Computed values

At the r2SCAN meta-GGA level, Sr2PbSi3O9 (P-1, No. 2) shows a Bader volume averaged over Sr sites of 16.9 Å3, a Bader volume averaged over Pb sites of 24.9 Å3, a Bader volume averaged over Si sites of 2.8 Å3 and a Bader volume averaged over O sites of 16.7 Å3. According to r2SCAN+U, Pa2NpO6 (P-3m1, No. 164) has an ε2^inter(3 eV) of 0.52 and an ε2^inter(5 eV) of 4.4.